BOC(CH₃)(CHC(CH₃)(O))/Ru(101̄5); rev-vdW-DF2; net Bader charge on the adsorbate -0.44 e; work function change on adsorption (one adsorbate per 1.35 nm²) -0.38 eV; highest harmonic wavenumber of the adsorbate 3066 cm-1
CH₃NC on Mo(321); rev-vdW-DF2; net Bader charge on the adsorbate -1.24 e; work function change on adsorption (one adsorbate per 1.11 nm²) -0.27 eV; highest harmonic wavenumber of the adsorbate 3009 cm-1
cyclo[CCH₂CH₂CHCHCH₂CHCH](ads) on Rh(211); rev-vdW-DF2; net Bader charge on the adsorbate -0.22 e; work function change on adsorption (one adsorbate per 1.07 nm²) -0.95 eV; highest harmonic wavenumber of the adsorbate 3024 cm-1
HfF₄/a-SiO₂ with 4.1 surface OH groups per nm², coverage 0.69 per nm², intact; r²SCAN+rVV10 (remark: one small patch, and a learned potential made the glass; the surface is metastable, as it has a lower form); net Bader charge on the adsorbate -0.10 e; vacuum level shift on adsorption 1.00 eV
Al(acac) adsorbed on Cu(111), acac: acetylacetonate; rev-vdW-DF2; net Bader charge on the adsorbate 0.86 e; work function change on adsorption (one adsorbate per 0.9 nm²) -1.46 eV; highest harmonic wavenumber of the adsorbate 3119 cm-1
IrCp(CO) adsorbed on Ir(111); rev-vdW-DF2; net Bader charge on the adsorbate 0.16 e; work function change on adsorption (one adsorbate per 1.03 nm²) -1.28 eV; highest harmonic wavenumber of the adsorbate 3164 cm-1
dicobalt hexacarbonyl tert-butylacetylene adsorbed on Si(100)-(2×1), with one OH and one H on each dimer, and every OH on the same side of the row, coverage 0.42 per nm², intact; r²SCAN+rVV10; net Bader charge on the adsorbate -0.01 e; vacuum level shift on adsorption 0.08 eV
CF4 adsorbed on amorphous Al2O3 with 7.2 F per nm², coverage 0.90 per nm², intact; r²SCAN+rVV10 (remark: one small patch, and a learned potential made the glass; the surface is metastable, as it has a lower form); net Bader charge on the adsorbate -0.01 e; vacuum level shift on adsorption -0.41 eV
H₂Se adsorbed at the fluorinated (1̄11) face of monoclinic HfO₂, 18.3 F per square nanometre, coverage 0.76 per nm², intact; r²SCAN+rVV10 (remark: the surface is metastable, as it has a lower form; a bond of the surface opens); net Bader charge on the adsorbate 0.15 e; vacuum level shift on adsorption -0.30 eV